{"formula": "BaCa2SnBr8", "sg": "P2/m, no. 10", "xc": "r2SCAN+rVV10", "mean Bader effective charge Q_B of Ba [e]": 1.57, "mean Bader effective charge Q_B of Ca [e]": 1.58, "mean Bader effective charge Q_B of Sn [e]": 1.23, "mean Bader effective charge Q_B of Br [e]": -0.74}
{"formula": "Nb8Rh", "sg": "I4/mmm, no. 139", "xc": "r2SCAN", "mean atomic volume [A^3/atom]": 17.4}